{"compound": "an extra Ti atom in amorphous AlN", "system": "charge +2, Fermi level at mid-gap, mean over cells' lowest sites", "method": "r²SCAN+rVV10 on r²SCAN geometries", "remark": "not checked against measurements; a learned potential made the glass", "incorporation energy with respect to bulk Ti [eV]": 0.26, "dissolution energy with respect to a free Ti atom [eV]": -4.62}
{"compound": "HBr adsorbed on the Pt(111)(2×2)-O surface with O in fcc hollows at 1/4 ML", "system": "0.94 intact molecules per nm²", "method": "rev-vdW-DF2", "remark": "not checked against measurements; at best metastable, as a reacted form is lower in r2SCAN+rVV10", "electronic adsorption energy ΔE_ads, exothermic negative [eV]": -0.48}
{"compound": "bond-breaking step that turns adsorbed CH3CCHC into adsorbed CH2CCHC plus hydrogen adatom on Al/Ru-terminated RuAl(110)", "method": "harmonic transition-state theory on RPBE//rev-vdW-DF2", "log10(k_1/s⁻¹), forward step, T = 200 °C": 9.4, "log10(k_1/s⁻¹), forward step, T = 300 °C": 9.9, "log10(k_1/s⁻¹), forward step, T = 400 °C": 10.3, "log10 k_b (s⁻¹ per site, unit coverages) at 300 °C": 8.6}
{"compound": "beta-Si3N4", "system": "Si_N-Si_N pair, lowest-energy structure taken separately for each charge", "method": "DD-r²SCAN", "remark": "its two charges lie on unlike sites or axes; not checked against measurements", "E(0/2−) - E_VBM [eV]": 5.58, "pressure coefficient of ε(0/-2) − E_V [meV/GPa]": -30, "d[E_C − ε(0/-2)]/dP [meV/GPa]": 44}
{"compound": "TiO2:Sc (rutile, 2 Sc_Ti + 1 V_O in 8 f.u.)", "system": "lowest-energy configuration found, (101) film coherently strained to IrO2, space group P1", "method": "r²SCAN+rVV10", "remark": "not checked against measurements; the film keeps a shear from its dopants' order", "in-plane strain ε_∥ applied via the basal lattice parameter (> 0 for tension) [%]": -3.52, "ε_in-plane imposed through lattice constant c (tensile strain positive) [%]": 3.47}
{"compound": "uncovered Al(111) surface", "system": "reaction OMe* + H* → MeOH (ligand's removal by adsorbed hydrogen; following MeOH → OMe* + H*), in-plane supercell area 1.10 nm²", "method": "rev-vdW-DF2//r²SCAN+rVV10", "remark": "not checked against measurements", "ΔE_rxn (separated products) [eV]": 1.00, "ΔE(ads. products), pre-desorption reaction energy [eV]": 0.49, "desorption energy of the volatile product [eV]": 0.51}
{"compound": "AlN", "system": "Se_N defect, total magnetic moment 0 μB for q = +1 and 1 μB for q = 0", "method": "r²SCAN", "remark": "from an extrapolated curve; such values missed their lab check", "reorganisation energy λ for q = 0, starting at the q = +1 equilibrium geometry [eV]": 1.21, "electron–phonon coupling strength (Huang–Rhys factor) in charge state 0, from the geometry of charge state +1": 22}
{"compound": "a Si dangling bond (backed by three C) with N in place of the Si near the interface of SiO2 on the polar faces of 4H-SiC (model 3)", "system": "0.7 Å into the 4H-SiC from interface 1, the Si face, (0001), of 4H-SiC against SiO2", "method": "HISS", "remark": "one site in one model; the same calculation in HSE06 missed its lab check", "thermodynamic charge-state transition energy (+1/0) measured from the valence band top of 4H-SiC [eV]": 1.06, "thermodynamic charge-state transition energy (0/-1) measured from the valence band top of 4H-SiC [eV]": 3.56}